Calculated properties

- rhombohedral Tl3AsTe3 (R3m, no. 160): PBEsol lattice constant a 10.44 Å, lattice constant c 7.115 Å, density 7.940 g/cm³, mean distance to the nearest neighbour 2.935 Å
- TiZr3S4Se4 (P3m1), -0.5% uniaxial strain along [1-100]: HSE06+D3 lattice constant a 7.289 Å, lattice constant c 6.117 Å, density 4.504 g/cm³, mean distance to the nearest neighbour 2.525 Å, shortest distance from S to its first shell of neighbours 2.448 Å, longest distance from S to its first shell of neighbours 2.540 Å
- ferroelectric LiTaO3 (R3c), +1% uniaxial strain along [1-100]: HSE06 lattice constant a 5.177 Å, lattice constant c 13.75 Å, density 7.405 g/cm³, mean distance to the nearest neighbour 1.939 Å, shortest distance from Ta to its first shell of neighbours 1.910 Å, longest distance from Ta to its first shell of neighbours 2.076 Å [lab value: unstrained LiTaO3 (R3c): a = 5.143, c = 13.756 Å (single crystal); unstrained LiTaO3 (trigonal, R3c): density = 7.45 g/cm³ (single crystal, 298 K)]
- rhombohedral CrGaB2O6 (R-3, no. 148), [0001] axis strained uniaxially by +1.5%: PBEsol lattice constant a 4.568 Å, lattice constant c 14.38 Å, density 4.587 g/cm³, mean distance to the nearest neighbour 1.505 Å, shortest distance from Cr to its first shell of neighbours 1.993 Å, longest distance from Cr to its first shell of neighbours 1.993 Å